With ωB97M-V/C-PCM//B3LYP-D4, we obtain for the aqueous reaction Br2 + Si2H6 → SiH3Br + SiH3Br (un-ionized molecules at 1 M in pure water, without explicit solvation) (remark: checked against only a few measurements) a Gibbs energy of reaction at 25 °C of -274.5 kJ/mol.